Formula & Symmetry & Case & Method & Remark & DOS within ~0.4 eV of E$_F$ [states/eV per atom] \\
\hline
NaZn$_4$As$_3$ & R$\bar{3}$m & Li$_\text{Zn}$ center (4-fold site), 6.25% Li & DFT (PBE) & doubtful & 0.112 \\
TaWMo$_2$Si$_8$ & Pmmm & In$_\text{Si}$ center (next to 4 Mo, 5 Si and 1 Ta), 6.25% In & revTPSS & - & 0.252 \\
TaMoN$_2$ & P$\bar{6}$ & Nb$_\text{Ta}$ center (6-fold site), 16.7% Nb & rSCAN & - & 0.498 \\
In3AsSb2 & P3m1 & neutral As-on-Sb antisite (site 1 of 2), 24-atom cell & DFT (PBEsol) & doubtful & 0.062 \\